formula & space group & case & method & remark & result \\
\hline
Ni$_{3}$Zn$_{2}$Sn & P$\bar{3}$m1 & - & PBEsol & - & density 9.241 g/cm³; average distance from each atom to its closest neighbor 2.478 Å; lattice parameter a 4.147 Å; unit cell dimension c 5.133 Å; mean distance between the Ni site and its first-shell neighbors 2.685 Å \\
Sc$_{2}$S$_{2}$Te & P$\bar{3}$m1 & - & r2SCAN & - & calculated band gap E$_{g}$ 1.06 eV \\
Sr$_{2}$CPNIBr & Pm & - & GLLB-SC & doubtful & electron effective mass m* 2.35 m_e \\
CsHgInCl$_{6}$ & P312 & - & TPSSh & - & calculated band gap E$_{g}$ 3.80 eV \\
C$_{3}$H$_{5}$As$_{3}$O$_{8}$ & Cmc2$_{1}$ & - & mTASK & doubtful & electron effective mass m* 1.07 m_e \\
Ba$_{3}$SnO$_{4}$ & Amm2 & - & r2SCAN & - & formation energy from the elements -2.50 eV atom⁻¹ \\
ordered Mg$_{0.5}$Zn$_{0.5}$CaO$_{2}$ & Pmm2 & - & HSE06+D3(BJ) & - & calculated band gap E$_{g}$ 3.03 eV \\
V3Cr3Ge2 & R32 & +1.6% biaxial strain in the (0001) plane & PET-OMat-S (machine-learned potential) & - & V/N 12.9 A^3/atom \\